Relaxed structures from a DFT study of the reaction Sc* + BCl3(g) → [1 B in Sc's place]* + ScCl3(g) at a top Sc atom (originally bonded to 5 O) on bare bixbyite Sc2O3(111)

They can include metastable forms and reference structures, such as a clean host or a free molecule. Learned potentials proposed many of the starting structures, and made any amorphous part.

A slab (BO72Sc47), relaxed in r2SCAN+rVV10 with the first 34 atoms held:
120
Lattice="13.8763 0 0 6.9381 12.0172 0 0 0 27.5" pbc="T T F"
O 6.898 2.085 6
O 8.621 4.931 6
O 5.295 5.001 6
O 10.243 1.831 6.31
O 3.403 2.231 6.31
O 7.169 7.955 6.31
O 14.059 1.939 6.417
O 8.526 10.889 6.417
O 19.044 11.206 6.417
O 15.714 4.765 6.463
O 10.146 8.044 6.463
O 15.769 11.226 6.463
Sc 6.938 4.006 6.726
Sc 1.949 0.896 6.787
Sc 12.126 1.24 6.786
Sc 6.74 9.881 6.786
Sc 5.207 1.409 6.898
Sc 10.053 3.804 6.898
Sc 5.555 6.804 6.898
Sc 8.414 1.132 7.011
Sc 13.979 3.92 7.026
Sc 3.711 4.165 7.011
Sc 8.689 6.721 7.011
Sc 10.282 9.968 7.026
Sc 17.368 10.146 7.026
O 13.538 6.071 7.293
Sc 15.597 6.64 7.262
Sc 11.828 7.207 7.261
O 15.726 8.689 7.293
O 12.365 9.275 7.293
Sc 14.204 10.188 7.261
O 12.027 3.328 7.557
O 18.856 8.752 7.557
O 10.745 11.954 7.557
O 6.598 0.076 7.724
O 10.505 5.682 7.737
O 3.71 6.263 7.719
O 5.372 3.079 7.992
O 8.521 3.113 7.999
O 6.922 5.825 7.986
O 12.224 0.835 8.823
O 1.567 0.988 8.792
O 6.986 10.158 8.816
O 14.218 3.942 9.037
O 10.156 9.759 9.044
O 17.27 10.354 9.052
O 8.82 0.723 9.191
O 3.154 4.008 9.175
O 8.834 7.291 9.201
O 15.423 6.774 9.271
O 12.039 7.312 9.276
O 14.184 9.965 9.275
Sc 19.036 9.261 9.531
Sc 12.381 2.902 9.577
Sc 13.557 5.883 9.61
Sc 15.896 8.808 9.586
Sc 12.186 9.371 9.6
Sc 10.189 11.858 9.555
Sc 3.474 5.984 9.747
Sc 6.935 0.015 9.762
Sc 13.878 0.041 9.819
Sc 10.418 6.021 9.786
Sc 7.267 6.12 9.939
Sc 8.64 2.668 9.976
Sc 1.757 2.751 10.016
Sc 4.919 3.196 9.951
Sc 8.407 9.12 10.017
Sc 10.585 0.189 10.091
O 6.629 2.05 10.277
O 8.8 4.737 10.27
O 5.403 5.218 10.269
O 17.672 7.962 10.303
O 11.992 11.309 10.344
O 11.987 4.761 10.383
O 3.556 1.667 10.526
O 10.639 2.297 10.506
O 6.584 8.059 10.51
O 13.821 1.892 10.77
O 8.596 11.145 10.782
O 19.213 10.961 10.958
O 13.912 6.259 11.56
O 12.314 8.948 11.572
O 15.517 9.001 11.561
O 17.13 5.787 11.796
O 10.311 6.416 11.807
O 14.183 11.927 11.804
O 9.877 0.227 11.968
O 1.988 3.317 12.001
O 8.719 8.717 12.083
O 7.258 5.943 12.239
Sc 6.609 1.85 12.295
O 8.382 2.835 12.265
O 5.075 3.316 12.259
Sc 8.993 4.83 12.299
Sc 5.216 5.336 12.287
B 19.12 10.353 12.255
Sc 17.178 7.827 12.444
Sc 3.431 1.872 12.539
Sc 6.82 7.993 12.504
Sc 12.421 10.918 12.547
Sc 10.563 2.081 12.587
Sc 12.134 5.345 12.578
Sc 15.66 10.718 12.58
Sc 15.276 5.268 12.661
Sc 10.77 8.247 12.662
O 17.916 9.848 12.681
Sc 14.043 2.214 12.814
Sc 13.917 8.074 12.83
Sc 8.657 10.821 12.754
O 6.472 10.069 12.859
O 1.759 0.813 13.141
O 5.046 0.807 13.107
O 10.644 4.074 13.117
O 5.098 7.188 13.14
O 12.291 1.525 13.166
O 10.534 10.249 13.194
O 13.689 4.189 13.285
O 15.591 7.1 13.524
O 13.996 9.996 13.549
O 12.211 7.164 13.568

A slab (BO72Sc47), relaxed in r2SCAN+rVV10 with the first 34 atoms held:
120
Lattice="13.8763 0 0 6.9381 12.0172 0 0 0 27.5" pbc="T T F"
O 6.898 2.085 6
O 8.621 4.931 6
O 5.295 5.001 6
O 10.243 1.831 6.31
O 3.403 2.231 6.31
O 7.169 7.955 6.31
O 14.059 1.939 6.417
O 8.526 10.889 6.417
O 19.044 11.206 6.417
O 15.714 4.765 6.463
O 10.146 8.044 6.463
O 15.769 11.226 6.463
Sc 6.938 4.006 6.726
Sc 1.949 0.896 6.787
Sc 12.126 1.24 6.786
Sc 6.74 9.881 6.786
Sc 5.207 1.409 6.898
Sc 10.053 3.804 6.898
Sc 5.555 6.804 6.898
Sc 8.414 1.132 7.011
Sc 13.979 3.92 7.026
Sc 3.711 4.165 7.011
Sc 8.689 6.721 7.011
Sc 10.282 9.968 7.026
Sc 17.368 10.146 7.026
O 13.538 6.071 7.293
Sc 15.597 6.64 7.262
Sc 11.828 7.207 7.261
O 15.726 8.689 7.293
O 12.365 9.275 7.293
Sc 14.204 10.188 7.261
O 12.027 3.328 7.557
O 18.856 8.752 7.557
O 10.745 11.954 7.557
O 6.601 0.08 7.736
O 10.513 5.673 7.733
O 3.708 6.263 7.724
O 5.375 3.077 7.998
O 8.522 3.111 7.997
O 6.917 5.831 7.999
O 12.237 0.841 8.802
O 1.562 0.981 8.798
O 6.94 10.206 8.825
O 14.224 3.934 9.033
O 10.175 9.77 9.033
O 17.254 10.359 9.032
O 8.807 0.732 9.182
O 3.162 4.017 9.183
O 8.846 7.279 9.172
O 15.42 6.771 9.27
O 12.039 7.301 9.278
O 14.18 9.97 9.274
Sc 12.401 2.911 9.576
Sc 13.558 5.875 9.606
Sc 15.882 8.798 9.58
Sc 19.055 9.244 9.56
Sc 12.182 9.358 9.607
Sc 10.184 11.855 9.572
Sc 6.919 0.005 9.772
Sc 3.482 5.99 9.759
Sc 10.41 6.016 9.786
Sc 0.047 0.031 9.858
Sc 10.61 0.237 9.875
Sc 1.772 2.749 10.017
Sc 8.621 2.689 9.975
Sc 4.93 3.215 9.963
Sc 7.267 6.171 9.967
Sc 8.431 9.124 10.004
O 6.632 2.043 10.287
O 8.785 4.733 10.281
O 5.415 5.242 10.278
O 17.649 7.981 10.324
O 11.987 4.737 10.368
O 11.999 11.297 10.381
O 3.575 1.673 10.515
O 10.624 2.258 10.5
O 6.607 8.105 10.53
O 13.823 1.893 10.774
O 8.584 11.154 10.792
O 19.046 10.931 11.009
O 13.921 6.203 11.56
O 12.329 8.906 11.565
O 15.436 8.946 11.55
O 17.14 5.774 11.803
O 10.34 6.327 11.822
O 14.279 11.927 11.815
O 8.895 8.662 11.89
O 2.003 3.305 11.989
B 18.077 10.905 12.016
O 17.143 11.978 11.959
Sc 6.613 1.855 12.305
O 8.441 2.756 12.258
O 5.116 3.333 12.269
Sc 8.998 4.82 12.308
Sc 5.267 5.381 12.304
O 7.294 5.938 12.282
Sc 3.444 1.868 12.542
Sc 17.166 7.789 12.461
Sc 10.611 2.104 12.581
Sc 12.154 5.292 12.578
Sc 6.898 8.126 12.618
Sc 15.527 10.593 12.637
Sc 12.389 10.874 12.565
Sc 15.294 5.226 12.671
Sc 10.784 8.199 12.657
Sc 14.087 2.17 12.826
Sc 13.893 7.987 12.829
O 17.655 9.874 12.78
Sc 8.739 10.738 12.86
O 1.817 0.832 13.146
O 5.07 0.784 13.079
O 10.663 4.018 13.131
O 5.106 7.242 13.1
O 12.303 1.501 13.151
O 13.712 4.138 13.295
O 10.646 10.145 13.299
O 15.583 7.059 13.537
O 7.18 9.803 13.497
O 12.231 7.08 13.566
O 13.945 9.929 13.581
